compound & system & functional & remark & ΔΦ$_e$, positive for increasing effective work function [eV] \\
\hline
Ti on Zr's site in a stack of amorphous ZrO2 between TiN(001) electrodes with 5.2 more O per nm² & 2.3 Å from the electrode's outer plane at interface 1, at a site bonded to 1 N + 6 O, 8.6×10¹³ per cm² & PBEsol & one site in one model; includes a wider rearrangement of the stack; only its sign was checked against measurements & 0.02 \\